ScTiCu2 (Pmma) | DFT-PBEsol | mass per unit volume: 5.993 g cm⁻³ | nearest-neighbor distance averaged over all atoms: 2.607 angstrom | lattice parameter a: 6.334 angstrom | b: 3.042 angstrom | unit-cell edge length c: 6.324 angstrom | Cu-site bond length averaged over the 12 nearest neighbours: 2.781 angstrom
YZr2N3 (I4/mmm), +1% biaxial strain parallel to (001) | r²SCAN+SOC | volume per atom: 13.0 Å³/atom
Ru4As6BiP (Cm) | PET-OMAD-S (machine-learned potential) | enthalpy of formation: -0.33 eV/atom
TiWPt6 (P-6m2) | DFT-PBEsol | elastic tensor component C33: 459.6 GPa | elastic tensor component C44: 78.86 GPa | νH: 0.331 | polycrystalline longitudinal elastic wave velocity vl: 4.731 km s⁻¹ | transverse elastic wave velocity in the polycrystal: 2.378 km s⁻¹ | θD from elastic constants: 322.2 K